crystal & space group & system & theory & D(E) averaged from about 0.4 eV below to about 0.4 eV above E$_F$ [states/eV per atom] \\
\hline
tetragonal In$_2$TiZnN & P4/mmm, tetragonal & - & HSE06 & 0.519 \\
trigonal HfPt$_3$Se$_6$Te$_2$ & P3m1, trigonal & neutral platinum on the tellurium site ($\mathrm{Pt_{Te}}$) (site 1 of 2), 36-atom host supercell & r²SCAN+D3(BJ) & 0.185 \\